Simulation summary

MACE-MPA-0 (machine-learned potential) predicts that rhombohedral CaNiSi2 [R-3m, no. 166] has a lowest Γ-point phonon frequency excluding acoustic modes (imaginary reported as negative) of 148.8 1/cm.
DFT-r2SCAN gives rhombohedral KLi2Sb [R-3m, no. 166] an orientationally averaged effective hole mass (harmonic average) of 0.344 m0.
DFT-PBEsol predicts that MgPO3 [R-3] has a CBM effective mass of 0.86 m0.
DFT-r2SCAN predicts that orthorhombic ordered InAs0.2Sb0.8 [Imm2, no. 44] (remark: without LO-TO splitting) has a top zone-centre optical mode of 207 1/cm.
DFT-r2SCAN predicts that hexagonal Zr4SnC2As [P-6m2, no. 187] (remark: doubtful: the average over energy may be far from the value at the Fermi level itself, and can even change the other way) has a near-Fermi-level density of states (DOS, window half-width ≈ 0.2 eV) of 0.284 states/eV per atom.
DFT-r2SCAN predicts that AgAlB4 [Immm] has a theoretical energy gap of 0.00 eV.
SevenNet-0 (machine-learned potential) gives monoclinic In3AlN2As2 [C2, no. 5] a formation energy per atom of -0.14 eV per atom.
DFT (LDA) gives cubic Hf3TiCN3 [Pm-3m, no. 221] a Poisson's ratio νH in the Hill approximation of 0.226, a longitudinal sound speed in the polycrystalline material of 6.813 km/s, a transverse elastic wave velocity in the polycrystal of 4.052 km/s and a Debye temperature from elastic constants of 601.2 K.